Simulation summary

DFT-PBEsol gives CsAuBr2Cl (Cm) a volume of 31.8 A^3/atom.